First-principles data

Ir₃B₂ (space group Fdd2, no. 43), neutral Ir on the B site, iridium-rich, 30 atoms/cell by DFT (PBEsol) → formation energy 4.4 eV
La5Ru2 (space group P-1), Ir substituting for Ru, 1 in 8 by BEEF-vdW → density of states within about 0.4 eV of the Fermi level 1.048 states/eV per atom
TiAl₂ (100) surface (space group Pmmn, no. 59), film 4.6 angstroms in thickness by TM (remark: doubtful: it includes the strain energy of another functional's geometry) → surface energy 1.8 J/m²
Ca2CrNbO6 (space group P21/c), (010) surface, 8.2 Å film by DFT (PBEsol) (remark: not the ground state) → largest spin moment on one atom 2.390 μB